Calculated properties

orthorhombic InAs (#71) by PET-MAD-S 1.6 (machine-learned potential) => bulk modulus K 62 GPa; vs experiment: InAs (zincblende, F-43m): bulk modulus = 57.9 GPa
orthorhombic Pb₃SnS₄ (#65) by GGA-PBEsol => G_Hill 32.46 GPa, Young's modulus E in the Hill approximation 82.52 GPa, Poisson's ratio (Voigt–Reuss–Hill average) 0.271, isotropic aggregate V_P 3.800 km/s, shear sound speed (polycrystalline) 2.129 km/s, Debye temperature from elastic constants 240.7 K
γ-GaSe by r2SCAN+D3(BJ) => length of lattice vector a 3.754 Å, unit-cell parameter c 24.09 Å, ρ 5.040 g/cm^3, average nearest-neighbour interatomic distance 2.443 Å, shortest bond length from Ga to its first coordination sphere 2.429 Å, d_max from Ga to its first coordination shell 2.457 Å; vs experiment: a = 3.747, c = 23.91 Å (γ); GaSe (phase not stated): density = 5.03 g/cm³ (298 K)
Sc4SeTe5 (Cm) by PBE+D3(BJ) => formation energy -1.16 eV atom⁻¹